Crystal; Symmetry; System; Method; Remark; Result; lab value
otherwise H-terminated Si(110); -; band of the bend of GeH bonded to three Si (2 modes per cell) at the reacting site before the step Cl* + H* → HCl(g) (at two top atoms that face each other across a trough (Ge-Cl and Ge-H)), supercell cross-section 1.3 nm²; rev-vdW-DF2; -; intensity-weighted centroid of the harmonic frequencies 558 cm⁻¹; -
O vacancy close to the o-Hf0.5Zr0.5O2(100)/a-SiO2 heterointerface; -; a-SiO2 side of interface 1, d = 1.9 Å; HSE06 hybrid DFT; "one site in one model; the defect moves or rebonds away from this site; a nearby site is lower; a lower state of another sort isn't counted; this method missed its lab check"; CTL (+2/0) relative to the o-Hf0.5Zr0.5O2 VBM 2.43 eV; -
cubic copper (Cu); Fm-3m; C interstitial adjacent to a lattice vacancy; RPBE + defect scattering theory; -; specific residual resistivity (dilute limit) 8.63 μΩ cm per at.%; -
AlSb; F-43m; Se on Sb's site; r²SCAN+rVV10 with HSE06 band edges; "spin-orbit coupling matters here, and is left out; this method missed its lab check"; "(+1/0) donor level above the valence band 1.56 eV; (+1/0) donor level below the conduction band 0.20 eV"; AlSb (F-43m): defect level below the conduction band = 160 meV (for Se, donor, thermal activation energy, Hall data)
amorphous In-Ga-Zn-O (In:Ga:Zn = 5:1:3); -; mean spectrum of 48 random O atoms, no defects present, broadening width 1 eV, energy scale anchored to the peak measured in ZnO; r²SCAN with half a core hole; "such values missed their lab check; a learned potential made the glass"; "photon energy at which the O K-edge absorption cross section first reaches 0.25 Mb 531.56 eV; E_centroid (O K-edge XAS, 528–548 eV) 538.63 eV; O K-edge XAS peak position (1st of 2 peaks) 534.1 eV; O K-edge absorption peak energy (2nd of 2 peaks) 537.4 eV"; -
N-decorated O vacancy close to the interface of GeO2 on Ge(001); -; a-GeO2 side of interface 1, d = 0.4 Å; r2SCAN meta-GGA; "one site in one model; shallow levels aren't counted"; stable charge state throughout the Ge band gap -1 e; -
hydroxylated rutile SnO2(110) with 4.7 terminal and 4.7 bridging OH groups per nm²; -; "reaction O-SnBr3* + H2O → O-SnBr2(OH)* + HBr (co-reactant's ligand exchange; following O-H* + SnBr4 → O-SnBr3* + HBr; the grafted Sn is bonded to one O and one OH of the surface), periodic surface cell, 1.29 nm²"; transition-state theory on r²SCAN+rVV10; "this method missed its lab check on barriers; sensitive to the slab's thickness; the products lie above the transition state"; "log10 of the rate coefficient in s⁻¹ for crossing the barrier out of the adsorbed state at 300 °C 5.7; log10 of the rate coefficient in s⁻¹ for crossing the barrier out of the adsorbed state at 400 °C 6.7"; -
reaction H2* → 2 H* on Ni/Si-terminated NiSi(111) precovered with 1.9 (EtCp) per nm²; -; cell cross-section 1.54 nm^2; harmonic transition-state theory on RPBE//rev-vdW-DF2; -; "log10 of the forward rate constant in s⁻¹ at 200 °C 8.2; log10 of the forward rate constant in s⁻¹ at 300 °C 8.6; log10 of the forward rate constant in s⁻¹ at 400 °C 8.8; log10 of the site-normalized backward rate constant in s⁻¹ at unit coverages, 300 °C 1.3"; -